DFT results

o-hafnium(IV) oxide [Pca21], substitutional Al on the Hf site neighboring interstitial H, charge +1, spin 1/2, about C1 symmetry, nucleus: O with 3 Hf at 2.08 to 2.20 Å and 1 O at 2.29 Å, 2.29 Å from the atom with the most spin
functional: hybrid DFT (HSE06)
remark: a lower, rearranged state exists; the electron may be partly the host's own
Fermi contact hyperfine coupling a_iso of ¹⁷O: -52.0 MHz
A_dip(¹⁷O) (A∥ = A_iso + 2A_dip): -53.0 MHz
quadrupolar coupling constant χ of oxygen-17: -4.17 MHz
η_EFG: 0.17
spin density integrated over the atom's Voronoi cell: 0.321 electrons
N_s↑ − N_s↓ in the atom's PAW sphere: 0.009 electrons

α-aluminum(III) oxide [R-3c], substitutional Ga on the Al site neighboring an Al vacancy, charge -2, spin 1/2, about C1 symmetry, nucleus: O with 3 Al at 1.86 to 2.00 Å, with the most spin
functional: r2SCAN on HSE06 geometries
remark: in a test radical the isotropic part was over 25% off the all-electron value
Fermi contact hyperfine coupling a_iso of ¹⁷O: -90.8 MHz
A_dip(¹⁷O) (A∥ = A_iso + 2A_dip): -109 MHz

m-zirconium(IV) oxide, substitutional Tc on the Zr site, charge -3, spin 1, about C1 symmetry, nucleus: O with 3 Zr at 2.06 to 2.14 Å, 3.06 Å from the atom with the most spin
functional: DD-PBE0 on HSE06 geometries
remark: this charge is never the stable one; the ground state is unsure
Fermi contact hyperfine coupling a_iso of ¹⁷O: -2.54 MHz
A_dip(¹⁷O) (A∥ = A_iso + 2A_dip): -0.66 MHz
quadrupolar coupling constant χ of oxygen-17: 1.15 MHz
spin density integrated over the atom's Voronoi cell: 0.011 electrons

bixbyite In2O3 [Ia-3], N on O's site next to Zn on In's site, charge -1, spin 1/2, on the In site with 6 O at a mean 2.19 Å, about C1 symmetry, nucleus: O with 4 In at 2.17 to 2.20 Å, 2.8 Å from the atom with the most spin
functional: DD-PBE0 on HSE06 geometries
Fermi contact hyperfine coupling a_iso of ¹⁷O: -10.9 MHz
A_dip(¹⁷O) (A∥ = A_iso + 2A_dip): -5.04 MHz
quadrupolar coupling constant χ of oxygen-17: 1.08 MHz
spin density integrated over the atom's Voronoi cell: 0.028 electrons

HfZrO4 [Pc], Mg on Hf's site next to a vacancy of O, polar orthorhombic phase, Hf and Zr in alternate (001) planes, charge -1, spin 1/2, on the O site with 2 Hf and 1 Zr at a mean 2.11 Å, about C1 symmetry, nucleus: O with 1 Hf at 2.07 Å and 2 Zr at 2.07 to 2.17 Å, 4.21 Å from the atom with the most spin
functional: hybrid DFT (HSE06)
Fermi contact hyperfine coupling a_iso of ¹⁷O: -13.3 MHz
A_dip(¹⁷O) (A∥ = A_iso + 2A_dip): -1.81 MHz
quadrupolar coupling constant χ of oxygen-17: -1.18 MHz
η_EFG: 0.65
spin density integrated over the atom's Voronoi cell: 0.028 electrons
N_s↑ − N_s↓ in the atom's PAW sphere: 0.002 electrons

quartz (silicon(IV) oxide) [P3221], interstitial K, charge 0, spin 1/2, about C1 symmetry, nucleus: O with 2 Si at 1.59 to 1.72 Å and 1 K at 2.46 Å, 1.72 Å from the atom with the most spin
functional: r2SCAN on HSE06 geometries
remark: this charge is never the stable one; in a test radical the isotropic part was over 25% off the all-electron value
Fermi contact hyperfine coupling a_iso of ¹⁷O: -26.4 MHz
A_dip(¹⁷O) (A∥ = A_iso + 2A_dip): -2.59 MHz

β-gallium sesquioxide [C2/m], substitutional Mg on the Ga site neighboring a Ga self-interstitial, charge +1, spin 1/2, on the Ga site with 6 O at a mean 2.00 Å, about C1 symmetry, nucleus: O with 3 Ga at 1.82 to 1.84 Å, 1.82 Å from the atom with the most spin
functional: PBEsol on HSE06 geometries
remark: this charge is never the stable one
Fermi contact hyperfine coupling a_iso of ¹⁷O: -82.4 MHz
A_dip(¹⁷O) (A∥ = A_iso + 2A_dip): -6.47 MHz
quadrupolar coupling constant χ of oxygen-17: 6.21 MHz
spin density integrated over the atom's Voronoi cell: 0.051 electrons

cubic yttrium sesquioxide, interstitial H neighboring interstitial H, charge -1, spin 1/2, about C3 symmetry, nucleus: O with 4 Y at 2.25 to 2.31 Å and 1 H at 2.53 Å, 2.53 Å from the atom with the most spin, mean of 3 alike
functional: PBEsol on HSE06 geometries
remark: this charge is never the stable one
Fermi contact hyperfine coupling a_iso of ¹⁷O: -9.35 MHz
A_dip(¹⁷O) (A∥ = A_iso + 2A_dip): -8.12 MHz
quadrupolar coupling constant χ of oxygen-17: -0.93 MHz
spin density integrated over the atom's Voronoi cell: 0.050 electrons

rutile tin(IV) oxide, substitutional Re on the Sn site, charge +2, spin 1/2, about D2h symmetry, nucleus: O with 1 Re at 1.90 Å and 2 Sn at 2.21 Å, 1.9 Å from the atom with the most spin, mean of 2 alike
functional: PBEsol on HSE06 geometries
Fermi contact hyperfine coupling a_iso of ¹⁷O: 0.08 MHz
A_dip(¹⁷O) (A∥ = A_iso + 2A_dip): 1.48 MHz
quadrupolar coupling constant χ of oxygen-17: 2.86 MHz
spin density integrated over the atom's Voronoi cell: -0.008 electrons

wurtzite ZnO [P63mc], vanadium (V, which isn't a vacancy) on Zn's site, charge +1, spin 1, about C3v symmetry, nucleus: O with 1 V at 1.92 Å and 3 Zn at 2.02 Å, 1.92 Å from the atom with the most spin
functional: DD-PBE0 on HSE06 geometries
Fermi contact hyperfine coupling a_iso of ¹⁷O: 2.55 MHz
A_dip(¹⁷O) (A∥ = A_iso + 2A_dip): 2.10 MHz
quadrupolar coupling constant χ of oxygen-17: 0.08 MHz
spin density integrated over the atom's Voronoi cell: 0.035 electrons

tetragonal HfSiO4 (hafnium(IV) silicate) [I41/amd], substitutional Sc on the Hf site, charge 0, spin 1/2, about C1 symmetry, nucleus: O with 1 Si at 1.67 Å, 1 Hf at 2.16 Å and 1 Sc at 2.71 Å, with the most spin
functional: DD-PBE0 on HSE06 geometries
remark: a lower, rearranged state exists
Fermi contact hyperfine coupling a_iso of ¹⁷O: -50.4 MHz
A_dip(¹⁷O) (A∥ = A_iso + 2A_dip): -108 MHz
quadrupolar coupling constant χ of oxygen-17: -12.0 MHz
spin density integrated over the atom's Voronoi cell: 0.689 electrons

cubic MgO (magnesium monoxide) [Fm-3m], substitutional Pd on the Mg site, charge +1, spin 1/2, about D4h symmetry, nucleus: O with 5 Mg at 2.05 to 2.11 Å and 1 Pd at 2.21 Å, 2.21 Å from the atom with the most spin, mean of 2 alike
functional: DD-PBE0 on HSE06 geometries
Fermi contact hyperfine coupling a_iso of ¹⁷O: -76.4 MHz
A_dip(¹⁷O) (A∥ = A_iso + 2A_dip): -25.0 MHz
quadrupolar coupling constant χ of oxygen-17: -2.75 MHz
spin density integrated over the atom's Voronoi cell: 0.143 electrons